Compound & Symmetry & Case & Theory & Remark & Result \\
\hline
Cd1 Mg2 O3 & Immm & +3% biaxial strain parallel to (001), zero out-of-plane strain & PET-OMat-S+D3(BJ) (machine-learned potential) & - & energy relative to the unstrained cell 19.80 meV/atom; mean in-plane stress, positive in tension 9.088 GPa \\
Al (aluminum) & - & -3.6% biaxial strain parallel to (110) & LDA & doubtful: it includes the strain energy of another functional's geometry & energy relative to the unstrained cell 3.531 meV/atom \\
Bi1 Hf2 K1 O6 & Pmm2 & +1.5% [010] uniaxial strain & SevenNet-0 (machine-learned potential) & - & energy relative to the unstrained cell 1.665 meV/atom; uniaxial stress, positive in tension 2.428 GPa \\
F8 Sn1 Ti1 & - & 2D sheet, in-plane ε$_{xx}$ = ε$_{yy}$ = +1% & PET-MAD-S 1.6 (machine-learned potential) & - & energy relative to the unstrained cell 2.225 meV/atom; mean in-plane stress, positive in tension 1.085 N/m \\
Sn2S3Se & Pmc21 & +2% uniaxial strain along [010] & PBE+D3(BJ) & - & energy relative to the unstrained cell 2.996 meV/atom; uniaxial stress, positive in tension 2.058 GPa \\
CsPbI$_3$ (cesium lead triiodide) & P4/mbm & +1% biaxial strain parallel to (001) & PET-MAD-S 1.6+D3(BJ) (machine-learned potential) & - & energy relative to the unstrained cell 0.980 meV/atom; mean in-plane stress, positive in tension 0.317 GPa \\
ordered In$_{0.25}$Sc$_{0.5}$Ga$_{0.25}$N & I-4m2 & applied [100]–[001] shear of +1.5% & PET-OMat-S (machine-learned potential) & - & energy relative to the unstrained cell 0.292 meV/atom; shear stress 1.963 GPa \\
As1 Br1 Na1 Y1 & R3m & +2% biaxial strain parallel to (0001) & LDA & - & energy relative to the unstrained cell 5.243 meV/atom; mean in-plane stress, positive in tension 1.625 GPa \\
CsSnCl$_2$Br perovskite & P4/mmm & +1% biaxial strain parallel to (001) & SCAN & - & energy relative to the unstrained cell 1.257 meV/atom; mean in-plane stress, positive in tension 0.643 GPa \\
β-gallium(III) oxide & - & +2% [010] uniaxial strain & PET-OMAD-S (machine-learned potential) & - & energy relative to the unstrained cell 3.257 meV/atom; uniaxial stress, positive in tension 4.840 GPa \\
ordered Ge$_{0.875}$Sn$_{0.125}$ & P3m1 & +3% biaxial strain parallel to (0001), zero out-of-plane strain & r²SCAN+rVV10 & - & energy relative to the unstrained cell 21.65 meV/atom; mean in-plane stress, positive in tension 4.463 GPa \\
Ge3 Si2 Sn1 & I-4m2 & +2% biaxial strain parallel to (001) & LDA & - & energy relative to the unstrained cell 7.407 meV/atom; mean in-plane stress, positive in tension 2.548 GPa \\
ordered Ge$_{0.5}$Si$_{0.5}$O$_2$ & P321 & +1% biaxial strain parallel to (0001) & rigid-ion Morse (force field) & - & energy relative to the unstrained cell 1.592 meV/atom; mean in-plane stress, positive in tension 1.325 GPa \\
Ge1 N4 Si2 & Pm & [010] axis strained by +1.5%, remaining dimensions unchanged & GFN1-xTB (tight binding) & - & energy relative to the unstrained cell 2.752 meV/atom; uniaxial stress, positive in tension 4.980 GPa \\
As1 Bi1 In3 P1 & Pm & +1.6% biaxial strain parallel to (001) & SevenNet-0 (machine-learned potential) & - & energy relative to the unstrained cell 2.789 meV/atom; mean in-plane stress, positive in tension 0.881 GPa \\
Fe1 Ni1 & R-3m & +1% [0001] uniaxial strain & EAM (force field) & - & energy relative to the unstrained cell 0.907 meV/atom; uniaxial stress, positive in tension 2.553 GPa \\
cubic perovskite STO & - & -2% [001] uniaxial strain & LDA & - & energy relative to the unstrained cell 5.232 meV/atom; uniaxial stress, positive in tension -7.373 GPa \\
Ba2 O6 Sn1 Ti1 & P4/mmm & -0.8% biaxial strain parallel to (100) & PET-OMat-S (machine-learned potential) & - & energy relative to the unstrained cell 1.664 meV/atom; mean in-plane stress, positive in tension -2.426 GPa \\
ordered Zr$_{0.5}$Ti$_{0.5}$O$_2$ & Cm & -2.4% biaxial strain parallel to (010) & PBEsol & - & energy relative to the unstrained cell 15.70 meV/atom; mean in-plane stress, positive in tension -8.008 GPa \\
O6 Sc1 Sr2 Ta1 & Pmm2 & [100] axis strained by +1.5%, remaining dimensions unchanged & PET-OMat-S (machine-learned potential) & - & energy relative to the unstrained cell 2.827 meV/atom; uniaxial stress, positive in tension 4.344 GPa \\
ordered Hf$_{0.25}$Ti$_{0.75}$O$_2$ & Cm & -3.6% biaxial strain parallel to (001), zero out-of-plane strain & PBEsol & doubtful & energy relative to the unstrained cell 47.73 meV/atom \\
K3Cu3As2 & R-3m & +1.5% biaxial strain in the (0001) plane & SevenNet-0 (machine-learned potential) & - & energy relative to the unstrained cell 1.167 meV/atom; mean in-plane stress, positive in tension 0.488 GPa \\
As$_2$S$_3$ (arsenic(III) sulfide) & - & 2D sheet, uniaxial strain ε$_{yy}$ = +1%, y in-plane and ⊥ shortest lattice vector & PBEsol & - & energy relative to the unstrained cell 0.072 meV/atom; uniaxial stress, positive in tension 0.062 N/m \\
hcp elemental silver & - & +0.5% [0001] uniaxial strain & EAM (force field) & - & energy relative to the unstrained cell 0.187 meV/atom; uniaxial stress, positive in tension 0.699 GPa \\